According to transition-state theory on optB88-vdW//r2SCAN+rVV10 (no better than guessing on published processes), the initial uptake of RuO4 after the inhibitor (dimethylamino)trimethylsilane (100 Pa; a full layer wherever it stays) on clean Ru(0001) surface versus an a-SiO₂ surface with 4.1 OH groups per nm² (p_precursor = 10 Pa) (remark: r2SCAN+rVV10 missed its lab check on sticking probabilities; first steps on ideal surfaces, not a film's selectivity; one patch of a glass that a learned potential made; the slab has a lower form; this approach missed its lab check on selectivity; uptake on Ru(0001) may be too high; uptake on SiO2 may be too high) has a log10 of the uptake selectivity for Ru(0001) over SiO₂ (ratio of rates) at 150 °C of 12.8 and a log10 of the uptake selectivity for Ru(0001) over SiO₂ (ratio of rates) at 250 °C of 11.5.